First-principles data

Crystal; Symmetry; System; Method; Remark; Result
InGaZnO4 (amorphous, quench rate = 3 K/ps); -; In atom (bonded to 6 O at 2.09 to 2.28 Å), pristine, quenched model 7; r2SCAN with semicore states; "such values missed their lab check, which had only other elements; a learned potential made the glass"; ¹¹⁵In quadrupole coupling C_Q (eQV_zz/h) -177 MHz
reaction NH3* → NH2* + H* on Ru(0001) precovered with 1.3 dmpd per nm²; -; 1.59 nm² cell, dmpd: 2,4-dimethylpentadienyl; RPBE//rev-vdW-DF2; not checked against measurements; energy change of the surface reaction, each species adsorbed on its own -0.18 eV
Cu2O(100) surface bearing 5.6 bridging OH groups per nm², representing the native oxide of copper; -; "bis(ethylcyclopentadienyl)ruthenium adsorbed on a full inhibitor layer of aniline (bound by aniline + OH* → C6H6N* + H2O; 4.2 per nm²), in-plane cell area 1.43 nm²"; rev-vdW-DF2//r2SCAN+rVV10; not checked against measurements; adsorption energy for molecular (undissociated) adsorption, negative if favorable -0.61 eV
monoclinic HfO2; -; C_O–Sn_Hf center, charge +4, at a 3-fold site of O, C1 symmetry, local vibrational mode: the 2nd highest of 3; HSE06 at r2SCAN's lattice; its lab check passed, but had no case like this; ν_harm 1426 cm^-1
FeSi-type RuSi; P2_13; Cl_Si; DD-RSH-CAM; "an unsure finite-size correction; a level near a band edge may be too shallow; spin-orbit coupling matters here, and is left out; a less sure level; this method missed its lab check"; "(0/+1) CTL above the VBM 0.28 eV; (0/+1) CTL below the CBM 0.19 eV"
gaseous AlBr3(NCMe)⁺; -; doublet, cation of: (acetonitrile)tribromoaluminium; ωB97X-D3(BJ); -; maximum Br-Al-N angle 111 °
dissociation of adsorbed Ir(C2H4) into Ir* and C2H4* on Ir(211); -; -; r2SCAN+rVV10//rev-vdW-DF2; the same calculation in rev-vdW-DF2 missed its lab check; activation energy from the adsorbed reactant 0.67 eV
MgO; Fm-3m; vacancy of Mg, charge 0, spin 1, about D4h symmetry, nucleus: O with 6 Mg at 2.08 to 2.15 Å, 2.94 Å from the atom with the most spin, mean of 8 alike; DD-PBE0 on HSE06 geometries; HSE06, which gave the structure, may spread the hole too far; "isotropic ¹⁷O HFCC -1.28 MHz; ¹⁷O dipolar hyperfine coupling T (A∥ = a_iso + 2T) -2.09 MHz; ¹⁷O C_Q -0.63 MHz; net unpaired spin inside the atomic Voronoi polyhedron 0.022 electrons"
quartz (SiO2); P3_221; Br_O, Δμ_i = 0 for all elements, relative to the elemental phases; HSE06; not checked against measurements; "defect formation energy at mid-gap 5.27 eV; lowest-formation-energy charge state at midgap 1 e; ΔE_f(q = +1) with the Fermi energy at the VBM 1.36 eV; ΔE_f(q = -1) with the Fermi energy at the VBM 12.25 eV"
Ia-3 In2O3 with 9.5×10²⁰ Sn atoms/cm³ occupying 3.12% of the In positions; -; periodic array of neutral dopants, site beside 6 O, at the undoped r2SCAN lattice, site symmetry -3; r2SCAN; "the same calculation in HSE06 missed its lab check; another form is close in energy, and other methods may prefer it"; [m_opt(SOC) − m_opt(no SOC)]/m_opt(no SOC) for the rigid-band pristine host with the same number of electrons 0.0 %
gaseous Ga(guan); -; guan: N,N'-diisopropyl-2-dimethylamidoguanidinato; PBE0-D3(BJ); -; "R(Ga-N), central atom-ligand 2.114 Å; q_IAO of the central Ga 0.25 e; net Bader charge on the Ga center 0.61 e"
elementary step AlHCl* → AlCl* + H* at the Al/Ir-terminated (110) surface of IrAl; -; -; r2SCAN+rVV10//rev-vdW-DF2; "this method puts whole depositions too far uphill; a bond is so stretched that an adsorbate may be little more than its pieces"; energy change of the surface reaction, each species adsorbed on its own -0.10 eV
amorphous In-Ga oxide (In:Ga = 1:1); -; "In atom (with a share of the trapped electrons; neighbours O at 2.24, 2.30, 2.51 and 2.54 Å; nearest metal Ga at 3.23 Å; 3.88 Å from the defect) at interstitial H (charge -1; as a hydroxyl; nearest metals Ga at 2.4 Å, In at 2.6 Å, In at 2.7 Å, Ga at 2.8 Å and Ga at 2.9 Å)"; HSE06 on r2SCAN geometries; "such values missed their lab check, which had only other elements; a learned potential made the glass; the structure isn't a minimum in HSE06; metals trap two of the electrons, and in HSE06 such forms are almost never as stable as charge +1; includes a lasting rearrangement of the glass; the sign means little, as η is near 1"; "¹¹⁵In quadrupole coupling C_Q (eQV_zz/h) 293 MHz; asymmetry η_Q of the quadrupole coupling tensor 0.87"
gaseous ScCl3(NHMe2)⁺; -; doublet, in loosely held pieces, cation of: trichloro(dimethylamine)scandium; ωB97X-D3(BJ); -; "Hirshfeld charge of the scandium atom 0.74 e; least positive Hirshfeld charge at a single Cl center -0.22 e; highest Hirshfeld charge on any Cl atom -0.17 e; Hirshfeld spin density on Sc 0.00; minimum Cl atomic spin population (Hirshfeld) 0.00; maximum Hirshfeld spin population ρ_s(Cl) 0.01"
hydroxyl-terminated α-Al2O3(0001), 15.3 bridging OH per nm²; -; "reaction O-AlMe2* + H2O2 → O-AlMe(OMe)* + H2O (oxidant's insertion; following O-H* + AlMe3 → O-AlMe2* + CH4; the grafted Al is bonded to one O and one OH of the surface), in-plane supercell area 1.37 nm²"; r2SCAN+rVV10; -; "Bader charge of the reacting Al atom at the transition state 2.51 e; Bader charge of the reacting C atom at the transition state -0.46 e; Bader charge of the reacting H atom at the transition state 0.62 e"
polar orthorhombic (Pca21) ZrO2 with Ce on 6.25% of the cation sites; -; (001) film at -2% biaxial strain, one quasi-random Zr30Ce2O64 cell; HSE06 on r2SCAN+rVV10 geometries; not checked against measurements; computed E_gap (counting any defect levels) 4.11 eV